Simulation summary

compound & case & method & d_min(N_ads-Zr_surf) [Å] & smallest H-acceptor separation among adsorbate-donated N-H···O hydrogen bonds [Å] & largest C-N bond length change, adsorbed minus free molecule [Å] & largest N-H bond length change, adsorbed minus free molecule [Å] \\
\hline
tBuNH2 adsorbed on bare monoclinic ZrO2(-111) & coverage 0.75 per nm², intact & r²SCAN+rVV10 & 2.40 & 2.06 & 0.021 & 0.015 \\